Calculated properties

## Rh2GaFe3O9 in R-3c, #167
r²SCAN+U results
energy lowering from the trial's own spin structure to the most stable one found, whether collinear or non-collinear: 20.8 meV per magnetic atom
energy gain of noncollinear order at fixed geometry: 23.8 meV per magnetic atom
angle between moments on the nearest non-collinearly aligned neighbours: 120 °
E(lowest collinear) − E(noncollinear): 20.8 meV per magnetic atom
stabilisation energy of non-coplanar magnetic order with respect to the lowest-energy planar or collinear order: 0.0 meV per magnetic atom
energy gain of the most stable spin configuration, collinear or otherwise, over ferromagnetic alignment: 295 meV per magnetic atom

## WMnN2 in R3m, #160
DFT (r2SCAN) results
G-modulus: 92 GPa
elastic modulus: 248 GPa

## Li5N in Immm
DFT (r2SCAN) results
cell volume per atom: 14.2 Å^3/atom

## GaCuF6 in Fm-3m, #225
DFT (r2SCAN) results
ΔH_f: -2.21 eV atom⁻¹

## GaNbSbO5 in C2/c
r²SCAN+rVV10 results
volumetric mass density: 5.93 g/cm^3
energy relative to the most stable decomposition products: 66 meV per atom
cohesive energy (E_coh): 5.57 eV atom⁻¹

## IrPt2O6 in P4_2/mnm, #136
DFT (r2SCAN) results
ΔH_f: -0.70 eV atom⁻¹

## Cu3Ir18Ta19 in Pmm2, #25, (001) facet
DFT (r2SCAN) results
surface energy per unit area: 1.37 J m-2

## Ni2ScNbO6 in R3
r²SCAN+U results
cell volume per atom: 10.8 Å^3/atom